Within HSE06 (partly with r2SCAN force constants) + T-matrix and Boltzmann transport, the point defect Na_In in rhombohedral ZnInGaO4 (No. 160) (ordered approximant, 1×10²⁶ neutral defects/m³) (remark: the same calculation in r2SCAN missed its lab check; the real, disordered material conducts heat much less well) is found to have an average phonon-defect scattering rate at 0.5 THz due to the mass difference only of 0.0094 ns⁻¹, an average phonon-defect scattering rate at 1 THz due to the mass difference only of 0.14 ns⁻¹, an average phonon-defect scattering rate at 1.5 THz due to the mass difference only of 0.70 ns⁻¹, an average phonon-defect scattering rate at 2 THz due to the mass difference only of 1.5 ns⁻¹, an average phonon-defect scattering rate at 3 THz due to the mass difference only of 12 ns⁻¹ and an average phonon-defect scattering rate at 4 THz due to the mass difference only of 26 ns⁻¹.
Within rev-vdW-DF2, Zr in place of one Al atom 4.2 Å below the Al/Ru-terminated RuAl(110) surface is found to have a height of Zr relative to the top atomic plane of the clean surface of -4.19 Å, a shift of Zr from its lattice site of 0.02 Å, a minimum Zr–Ru interatomic distance of 2.66 Å, a minimum Zr–Al interatomic distance of 3.00 Å, a Bader effective charge of Zr of 1.43 e and a maximum host-atom displacement Δr_max of 0.12 Å.
Within GGA-PBEsol, interstitial Ca in Cu2O (Pn-3m) (in the lowest form on its migration path) (remark: a rival form or path lies close; not checked against measurements) is found to have a relaxation volume for q = +2, EF at the VBM of 7.0 Å3 and a relaxation volume ΔV_rel of the +2 charge state, Fermi energy at the conduction band edge of 12.8 Å3.
Within LAK on r2SCAN geometries, bulk ZnO (P63mc) in which vanadium occupies 6.25% of the zinc positions (impurity density 2.6×10²¹ cm⁻³) (periodic charge-neutral doping, pristine r2SCAN lattice constants, SOC not included) (remark: the same calculation in HSE06 missed its lab check) is found to have a calculated doping-induced band gap change between the host-like band edges of 0.046 eV.
Within harmonic transition-state theory on rev-vdW-DF2, decomposition of surface-bound BHOC(CH3)(CHC(CH3)(O)) to adsorbed acetylacetonate and adsorbed BH on rhodium (100) (acac: acetylacetonate) (remark: this method missed its lab check on barriers; a bond is so stretched that an adsorbate may be little more than its pieces; a lower path, on which other bonds change too, may exist; the barrier may be far too high, as the path may not begin at the reactant's lowest pose; further bonds break past the saddle) is found to have a log10(k1/s⁻¹), forward step, T = 200 °C of 4.3, a log10(k1/s⁻¹), forward step, T = 300 °C of 6.0 and a log10(k1/s⁻¹), forward step, T = 400 °C of 7.2.
SiH3Cl* → SiH3* + Cl* on Si-terminated tetragonal MoSi2(112) with 8.1 Cl/nm² preadsorbed (1.24 nm² surface supercell) was studied in RPBE//rev-vdW-DF2 (remark: the layer has a lower arrangement that the search missed; the surface itself rearranges; may include a further rebuilding of the surface), where its transition-state energy referenced to the vapor-phase reactant equals 3.49 eV and its ETS(covered) − ETS(clean), both relative to the gas phase equals 2.83 eV.
the gas-phase dissociation La(NMe2)2(OH)⁻ → La(NMe2)(OH)⁻ + NMe2 was studied in ωB97M-V//ωB97X-D3(BJ) (remark: not checked against measurements), where its E_diss at 0 K equals 3.04 eV.
The reaction Te(C2H5)2(g) → TeC2H5* + C2H5* (dissociative adsorption; TeC2H5 goes to the Ga atom and C2H5 to the P atom) at two bonded surface atoms (bare Ga and bare P) on clean GaP(110) (1.25 nm² cell) was studied in r2SCAN+rVV10, where its change in outward dipole moment per cell from the initial surface to the transition state equals 0.62 e Å and its change in the outward cell dipole on forming the adsorbed products, relative to the surface before the step equals 0.19 e Å.
diffusion of the interstitial C along the coincidence interface of C54 TiSi2(001) with Ti-terminated TiN(111) (7 surface cells matched to 19, twisted by 4.2°, TiN under -3.1% and -3.6% strain, shortest axis taken as a and longest as c) was studied in RPBE (remark: the same calculation in r2SCAN missed its lab check; an idealized interface; the host has moments that may be an artifact; not relaxed in its magnetic state; the interface was relaxed in a higher electronic state), where its defect segregation energy with respect to bulk TiSi2 (negative = bound) equals -2.33 eV.
Within HSE06 ΔSCF on r2SCAN+rVV10 geometries, an N atom (bonded to 2 C and Ta, and to Si of the surface) of intact adsorbed Ta(NMe2)5 on dimerized Si(100) (2×1) with a monolayer of F, one on each dimer atom (adsorption density 0.85 nm⁻²) (remark: its lab check passed, but had no case like this; at best metastable, as a reacted form is lower) is found to have a N 1s core ionization energy (relative to the vacuum level of the surface with no adsorbate, calibrated using one experimental peak) of 405.23 eV.
Within r2SCAN + T-matrix and Boltzmann transport, the point defect C_N in wurtzite InN (No. 186) (neutral defect, S = 1/2, concentration 1 × 10²⁰ cm⁻³, directionally averaged) (remark: this method missed its lab check; leaves out scattering by the defect's spin or reorientation; rough, as its electronic state depends on the k-points; sensitive to a small gap between the defect's levels) is found to have a thermal conductivity (lattice part, 200 K) of 75.1 W/m·K, a thermal conductivity (lattice part, 400 K) of 45.2 W/m·K and a thermal conductivity (lattice part, 600 K) of 32.0 W/m·K.
An O atom (bonded to 2 In and 1 Ga; 3.81 Å from the defect) at an O vacancy holding one H (charge -1; as H on metal; the missing O was bonded to 1 In and 2 Ga; nearest metals Ga at 1.7 Å, In at 1.8 Å, Ga at 2.1 Å, Ga at 3.0 Å and Ga at 3.5 Å) in amorphous InGaZnO_x (In/Ga/Zn molar ratio 2/3/1) was studied in LAK on r2SCAN geometries (remark: such values missed their lab check; a learned potential made the glass; the structure isn't a minimum in HSE06; metals trap two of the electrons, and in HSE06 such forms are almost never as stable as charge +1; includes a lasting rearrangement of the glass), where its nuclear quadrupole coupling constant C_Q of ¹⁷O equals 4.52 MHz.
The band of the antisymmetric Hf-O stretch of O bonded to two Hf and Ru (mixed with the antisymmetric Hf-O stretch of O bonded to three Hf and Ru; Ru-C stretch of CH bonded to two C and Ru; one mode per cell) at the reacting site after the step O-H* + RuCp2 → O-Ru(C5H5)* + CpH on hydroxylated monoclinic HfO2(-111), with 2.3 terminal OH and 2.3 bridging OH per nm² (1.3 nm² cell) was studied in GGA-PBEsol (remark: not checked against measurements; the product may have lower forms; less sure, as it couples to atoms that were held; rough, from few k-points), where its infrared band strength per cell, summed over the two in-plane axes equals 250 km/mol.
Within PBEsol on r2SCAN geometries, the point defect Zn_Ru in tetragonal Ru2Al3 (No. 139) (remark: not checked against measurements) is found to have a dissolution energy of Zn with elemental bulk Zn and Ru as reference states of 1.48 eV.
The S_N–Si_B pair in cubic BN (No. 216) (charge 0, atom: S with 3 B at 1.78 to 1.79 Å and 1 Si at 2.12 Å, part of the defect) was studied in r2SCAN ΔSCF (remark: such values missed their lab check, which had only other elements), where its S 2p core-level binding energy shift relative to substitutional S on the N site in charge state +1 equals -1.26 eV, its S 2p BE shift due to initial-state effects, relative to the S-on-N defect at q = +1 equals -1.23 eV and its S 2p XPS shift due to final-state effects (referenced to sulfur substituting for nitrogen in the +1 charge state) equals -0.03 eV.
an O vacancy near the a-Al2O3/ZnO(11-20) interface (in ZnO, 5.5 Å from interface 1, bonded to 4 Zn atoms) was studied in HSE06 (remark: one site in one model; this method missed its lab check), where its effective correlation energy U_eff at charge state +1 equals -0.52 eV.
Within r²SCAN, ScN (Fm-3m) (in tension along [111], other stresses relaxed) is found to have a true tensile stress σ at ε = 1% of 4.22 GPa, a true tensile stress σ at ε = 2.5% of 10.5 GPa, a true tensile stress σ at ε = 5% of 20.9 GPa and a true tensile stress σ at ε = 7.5% of 30.9 GPa.
Within r2SCAN-D4/SMD//B3LYP-D4 with no outer waters, the aqueous conversion of [WO2(C6H4NO2)(OH)2]⁻ (distorted octahedral, singlet, ligand bound by 1 carboxyl O and 1 ring N) to [WO3(C6H4NO2)]⁻ (trigonal bipyramidal, singlet, ligand bound by 1 carboxyl O and 1 ring N) (balanced by liquid water; ligand, in any protonation state: picolinate) (remark: not checked against measurements) is found to have a ΔG⦵ at 25 °C of 11.6 kJ mol⁻¹.
Within RPBE ΔSCF on r2SCAN+rVV10 geometries, an O atom (in C4O4W; bonded to C, and to 3 W of the surface) of the adsorbed product of the step W(CO)5* → W(CO)4* + CO* (earlier: W(CO)6 dissociates at its bond to CO) on bare W(110) (coverage 0.88 per nm²) (remark: its lab check passed, but had no case like this; the product may have lower forms) is found to have an O 1s core-level binding energy relative to EF (calibrated against one experimental peak) of 531.78 eV.
Within HSE06, Al2SiO5/GaN(0001) interface with a nearby oxygen vacancy (interface 2: N-polar GaN (000-1) vs. amorphous Al2SiO5, site 3.7 Å inside the Al2SiO5, bonded to 1 Al + 1 Si) (remark: one site in one model; one charge is only metastable; includes a wider rearrangement of the stack; not converged with the cell's size; a lower structure may be missing; this method missed its lab check; includes rebonding) is found to have a position of the vertical +1 → +2 level above the top of the valence band of GaN of 0.12 eV, a structural relaxation energy after vertical charging, q = +1 to q = +2 of 3.52 eV and a mass-weighted atomic displacement on charge capture or emission, ΔQ (+2/+1) of 11.6 amu^½ Å.
the reaction Al(CH3)3F* → Al(CH3)3* + F* on Al-terminated D023-ZrAl3(110) was studied in rev-vdW-DF2 (remark: this method puts whole depositions too far uphill), where its energy of reaction with all species adsorbed separately equals -0.26 eV.
H3O⁺-assisted hydrolysis of the Hf–N bond of Hf(OH)3-NH2 (a model cluster for the oxidized hafnium nitride surface) in water (3 extra explicit H2O, [etchant] = 1 M, hydrolysis pathway) was studied in ωB97M-V/SMD//B3LYP-D4 (remark: this method missed its lab check; the metal has fewer neighbors than in many solids, so may react far more easily than its film; the metal may hold too few waters; ωB97M-V's barriers on metals are below measured ones), where its Gibbs free energy barrier at 25 °C (largest rise from the reactants or any preceding minimum) equals 42.9 kJ mol⁻¹ and its log10 of the pseudo-first-order Eyring rate constant per bond in s⁻¹ at 25 °C and 1 mol/L etchant equals 5.3.
Within RPBE, a regular Si-Si bond near the interface of SiO2 on Si(001) (model 3) (1.6 Å into the Si from interface 1, total charge 0, reaction: Si-Si + HCl → Si-Cl + H-Si) (remark: one path at one site in one model; more than one step, with one saddle converged; not checked against measurements) is found to have an activation barrier in the forward direction of 1.39 eV and an activation energy for the reverse reaction, Ea,r of 0.80 eV.
Within HSE06 on r2SCAN geometries, an O atom (bonded to 3 Ga at 1.81 to 2.07 Å) in a-GaZnO (Ga:Zn = 2:1) (melt-quench model no. 8, without defects) (remark: such values missed their lab check; a learned potential made the glass; the sign means little, as η is near 1) is found to have a nuclear quadrupole coupling constant C_Q of ¹⁷O of -5.64 MHz.
Zr diffusion along the coincidence interface of Cu(111) with N-terminated TiN(111) (matched at 4:3 surface cells, rotated by 30°, TiN strained by -2.4% and -2.4%) was studied in GGA-PBEsol (remark: the same calculation in r2SCAN missed its lab check; an idealized interface; may depend on the cell's width), where its E_segr vs the solute in its ground-state site in bulk Cu (<0 = bound) equals -2.77 eV.
outward O diffusion at Pt(111) (2 O* per cell, areal density 4.2 nm⁻², weakest-binding O emerging from its minimum-energy site ≤ 2.15 Å deep to its minimum-energy surface site, other O* staying adsorbed) was studied in RPBE on rescaled rev-vdW-DF2 geometries (remark: not checked against measurements), where its overall energy barrier without zero-point correction equals 0.09 eV.
AlH3(N(CH3)3) adsorbed on Al-terminated Al3Ti(110) precovered with 17.1 Al per nm² (1.4 nm² surface supercell) was studied in rev-vdW-DF2, where its d_min(Al_ads-Al_surf) equals 2.71 Å, its nearest surface Al distance from adsorbate H equals 1.74 Å, its Al–N bond distance in the adsorbate equals 2.09 Å, its maximum C–N bond distance in the adsorbate equals 1.49 Å and its maximum Al–H bond distance in the adsorbate equals 1.79 Å.
Within r²SCAN, an O atom (bonded to 3 Ga; 2.80 Å from the defect) at interstitial H (charge -1; as H on metal; nearest metals Ga at 1.5 Å, Ga at 2.7 Å, Ga at 2.9 Å, In at 3.2 Å and Ga at 3.3 Å) in a-InGaO (In:Ga = 1:5) (remark: not checked against measurements; a learned potential made the glass; usually not the lowest form at this charge; includes a lasting rearrangement of the glass; without the cell's charged background, about 0.2 eV higher per unit of positive charge; with the core hole its sign may differ) is found to have an O 1s binding energy shift in the initial-state approximation, relative to the O mean in the pristine film of 0.86 eV and a ΔEB(O 1s, initial state) with respect to the same site in the defect-free cell of 0.55 eV.
Within r²SCAN, an O atom (bonded to 3 In at 2.03 to 2.11 Å) in amorphous In-Ga-Zn oxide (In:Ga:Zn = 4:1:1) (defect-free, quenched sample 7) (remark: such values missed their lab check; a learned potential made the glass) is found to have a nuclear quadrupole coupling constant C_Q of ¹⁷O of 4.69 MHz and an electric-field-gradient (EFG) asymmetry η of 0.31.
a substrate-free ZrO2 film 6 cation layers thick, cut parallel to the (100) plane of the antipolar Pbca crystal (10.1 × 5.3 × 5.1 Å cell setting, -1.5% equibiaxial strain, adsorbate-free) was studied in PBEsol on r2SCAN+rVV10 geometries (remark: not checked against measurements; it may have no barrier to the lower form; only metastable), where its surface energy γ (mean of both faces, relative to the equally strained crystal) equals 1.8 J/m^2, its E − E_bulk(monoclinic P21/c, unstrained) equals 542.1 meV per cation and its absolute value of the vacuum-level discontinuity across the film equals 0.00 eV.
Within HISS, N_O in amorphous Ga-Zn oxide (Ga:Zn = 1:2) (remark: a learned potential made the glass; not checked against measurements, and a related check on crystals missed; a single hole may be bound too weakly) is found to have a standard deviation over sites of the effective correlation energy U of 0.61 eV.
Within HSE06 ΔSCF on r2SCAN geometries, the F_O–Si_Y pair in C-type Y2O3 (charge -2, on the Y site with 6 O at 2.25 to 2.33 Å, atom: Y with 1 F at 2.19 Å and 5 O at 2.19 to 2.41 Å, 2.2 Å from the defect) (remark: such values missed their lab check, which had only other elements) is found to have an Y 3d XPS chemical shift vs. the equivalent site in the defect-free crystal of -0.62 eV and a ΔEB(Y 3d) relative to the perfect-crystal Y site average of -0.54 eV.